Simulation summary

TiMo (space group Cmmm); PBE+rVV10L; density of states within about 0.2 eV of the Fermi energy 1.225 states/eV per atom; mean Fermi speed 4.358 10⁵ m/s
RuCoNi (space group P3m1); DFT-PBE; density of states within about 0.2 eV of the Fermi energy 1.416 states/eV per atom; mean Fermi speed 2.917 10⁵ m/s; spin polarisation near the Fermi level -18.89 %
rock-salt HfC (space group Fm-3m), (001) face, 4.6 Å slab; DFT-PBE; density of states within about 0.2 eV of the Fermi energy 0.129 states/eV per atom
beta-ZrSi, (010) face, 9.9 Å slab; DFT-PBE; density of states within about 0.2 eV of the Fermi energy 0.915 states/eV per atom